{"compound": "diamond-cubic Ge", "space_group": "Fd-3m", "system": "As on Ge's site next to C on Ge's site, net spin 0 μB at charge +1 and 1 μB at charge 0", "method": "HISS", "remark": "a lower electronic state was found; the pair isn't bound at some charges; one vibration describes it poorly; such values missed their lab check", "Huang Rhys factor (charge +1, from the geometry of charge 0)": 29, "effective phonon energy (charge +1, along the +1/0 configuration coordinate) [meV]": 28, "effective phonon energy (charge 0, along the +1/0 configuration coordinate) [meV]": 16}
{"compound": "SiH3 adsorbed on Si-terminated tetragonal MoSi2(112) precovered with 2.4 (CH3)3CN per nm²", "system": "1.65 nm² cell", "method": "RPBE//rev-vdW-DF2", "remark": "the same calculation in rev-vdW-DF2 missed its lab check on clean surfaces", "formation energy (against SiH4(g) and H2(g)) [eV]": 0.28}
{"compound": "defect complex of an oxygen vacancy and an added nitrogen atom near the a-HfO2/a-SiO2 heterointerface", "system": "at a depth of 5.5 Å in amorphous HfO2 from interface 1", "method": "r²SCAN", "remark": "one site in one model; a metastable level in HSE06; includes a wider rearrangement of the stack; the same calculation in HSE06 missed its lab check", "transition level above valence band of amorphous HfO2 (+2/+1) [eV]": 1.48}
{"compound": "third transition state in the aqueous cleavage of the Ge-O bond of GeF3-OSi(OH)3 (a cluster model of a silicate of Ge) by OH⁻", "system": "3 further explicit waters, etchant at 1 mol/L, associative path; at this point: Ge-O forms", "method": "ωB97M-V/SMD//B3LYP-D4", "Ge-O Wiberg bond order (bond to the leaving group)": 0.68, "intrinsic atomic orbital charge on the central Ge [e]": 1.83, "intrinsic atomic orbital charge on the leaving O [e]": -0.99, "Ge-O Wiberg bond order (forming bond)": 0.10}
{"compound": "w-InN", "system": "gold-on-indium substitution (AuIn)", "method": "HSE06", "distance from the Au atom to its nearest neighbour, N (charge +2) [Å]": 2.04, "displacement of the Au atom from the lattice site (charge +2) [Å]": 0.89}
{"compound": "interstitial H near the interface of amorphous Al2O3 on bixbyite In2O3(001)", "system": "2.1 Å into the amorphous Al2O3 from interface 1, bonded to 1 O at charge +1, bonded to 1 Al at charge -1", "method": "HISS", "remark": "one site in one model; one charge is only metastable; the same calculation in HSE06 missed its lab check", "transition level above valence band of bixbyite In2O3 (+1/-1) [eV]": 4.80}
{"compound": "amorphous gallium-zinc oxide (1:1 Ga:Zn)", "system": "Zn atom (bonded to 4 O; 2.40 Å from the defect) at interstitial H (charge -1; as a hydroxyl; nearest metals Zn at 2.3 Å, Zn at 2.4 Å, Ga at 2.6 Å, Zn at 2.9 Å and Ga at 2.9 Å)", "method": "HSE06 on r2SCAN geometries", "remark": "such values missed their lab check; a learned potential made the glass; metals trap two of the electrons; includes a lasting rearrangement of the glass", "quadrupole coupling C_Q of ⁶⁷Zn [MHz]": -8.5}
{"compound": "the reaction SiH2I2* → SiH2I* + I* on Si-terminated C54-TiSi2(111) precovered with 3.7 N(CH3)2 per nm²", "system": "1.36 nm² cell", "method": "harmonic transition-state theory on optB88-vdW//rev-vdW-DF2", "remark": "the same calculation in rev-vdW-DF2 missed its lab check on clean surfaces' barriers; the layer rearranges into a higher form than its reference, and a lower one may exist", "log10 of the backward rate constant in s⁻¹ (300 °C, per site at unit coverages)": 3.3}
{"compound": "AlAs (F-43m) at 6.25% Zn occupancy of the Al site (1.4×10²¹ Zn atoms per cm³)", "system": "periodic charge-neutral doping, pristine r2SCAN lattice constants, SOC not included", "method": "LAK on r2SCAN geometries", "remark": "not checked against measurements", "number of free holes per dopant": 1}
{"compound": "gas-phase insertion MoH2(EtCp)2 + SiH2 → MoH(EtCp)2(SiH3)", "method": "ωB97M-V//ωB97X-D3(BJ)", "Eckart tunneling factor at the highest transition state (100 °C)": 1, "Eckart tunneling factor at the highest transition state (200 °C)": 1, "Eckart tunneling factor at the highest transition state (300 °C)": 1, "Eckart tunneling factor at the highest transition state (400 °C)": 1}
{"compound": "amorphous In-Ga-Zn oxide (In:Ga:Zn = 2:1:2)", "system": "14 Ga atoms, defect-free, quenched sample 5", "method": "LAK on r2SCAN geometries", "remark": "such values missed their lab check; a learned potential made the glass", "mean size of the quadrupole coupling C_Q of ⁷¹Ga (over all) [MHz]": 16.3, "mean size of the quadrupole coupling C_Q of ⁷¹Ga (over the 11 bonded to 4 O) [MHz]": 16.9, "mean size of the quadrupole coupling C_Q of ⁷¹Ga (over the 3 bonded to 5 O) [MHz]": 14.5}
{"compound": "amorphous mixed oxide of indium, gallium and zinc in the atomic proportions 1:1:4", "system": "O atom (bonded to 2 Ga and 1 Zn; 2.97 Å from the defect) at an O vacancy with one H 2.1 Å away (charge -1; as H on metal; the missing O was bonded to 1 Ga and 2 Zn; the metals nearest to the vacant site are Ga at 1.5 Å, Zn at 1.6 Å, Zn at 1.9 Å, Ga at 3.3 Å and Zn at 3.4 Å)", "method": "LAK on r2SCAN geometries", "remark": "such values missed their lab check; a learned potential made the glass; it may ionize in a larger cell; metals trap two of the electrons, and in HSE06 such forms are almost never as stable as charge +1", "quadrupole coupling C_Q of ¹⁷O [MHz]": 4.20}
{"compound": "Mg3CdTe4", "space_group": "P-43m", "system": "gold interstitial (Au(i)), ordered phase of the alloy", "method": "G0W0 from r2SCAN + r2SCAN+rVV10 relaxation energies", "remark": "a lower state may be missing; spin-orbit coupling matters here, and is left out; less sure for a partly filled d or f shell; the host's gap may be too narrow; not converged with the cell's size; not checked against measurements", "transition level above valence band (+1/-1) [eV]": 2.29}
{"compound": "bare Mo(110)", "system": "band of the C-O stretch of O bonded to C and three Mo (one mode per cell) at the reacting site after the step W(CO)6 → W(CO)5* + CO*, 1.1 nm² cell", "method": "r2SCAN+rVV10", "remark": "such values missed their lab check in r2SCAN+rVV10; the product may have lower forms", "harmonic wavenumber [cm-1]": 1055}
{"compound": "amorphous indium-gallium oxide (3:1 In:Ga)", "system": "Ga atom (neighbours O at 1.90, 1.98, 1.99, 2.03, 2.05 and 2.11 Å; nearest metal In at 3.04 Å; 2.22 Å from the defect) at interstitial H (charge +1; as a hydroxyl; nearest metals Ga at 2.2 Å, In at 2.6 Å, In at 3.0 Å, Ga at 3.1 Å and In at 3.2 Å)", "method": "HSE06 ΔSCF on r2SCAN geometries", "remark": "not checked against measurements; a learned potential made the glass; without the cell's charged background, about 0.2 eV higher per unit of positive charge", "core-level Ga 2p binding-energy shift (relative to its element's mean in the defect-free film) [eV]": 0.07}
{"compound": "Cu2Al3", "space_group": "P-3m1", "method": "PBEsol on rescaled r2SCAN geometries", "remark": "not checked against measurements", "bulk ballistic conductance per area at 300 K (along [2-1-10]) [×10¹⁵ S/m²]": 0.580}